Within HSE06, YSn₂IF₆ (R3̄m) is found to have a formation energy per atom of -2.83 eV per atom.
Within r2SCAN+U, Ni₂Fe₃F₁₀ (C2/m) is found to have a formation energy per atom of -2.40 eV per atom.
Within r²SCAN, Cr2Fe4Ge (R-3m) is found to have a formation energy per atom of 0.11 eV per atom.
Within r2SCAN+U, Cr₄O₃(AsO₄)₂ (P1̄) is found to have a formation energy per atom of -1.89 eV per atom.
Within PBE, Zr₂InN (P6₃/mmc) is found to have a formation energy per atom of -1.09 eV per atom.
LiCo3O5 (P-1) was studied in r2SCAN+U, where its formation energy per atom equals -1.35 eV per atom.
Cs₃AgTe₂ (R3̄m) was studied in r2SCAN+rVV10, where its formation energy per atom equals -0.98 eV per atom.
FeOCl (Pmmn) was studied in r2SCAN+U+rVV10, where its formation energy per atom equals -1.42 eV per atom. As measured, it has a formation enthalpy of -407.1 kJ/mol, or -1.406 eV/atom (298 K).
Within r2SCAN+rVV10, CaH₂B₂O₅ (Pmn2₁) is found to have a formation energy per atom of -2.32 eV per atom.
Y3Ni3AsP2 (P-62m) was studied in PBE, where its formation energy per atom equals -1.03 eV per atom.
Within r2SCAN+U, PbNi₃O₆ (R3) is found to have a formation energy per atom of -1.00 eV per atom.
rubidium strontium fluoride (R3̄) was studied in r²SCAN, where its formation energy per atom equals -3.62 eV per atom.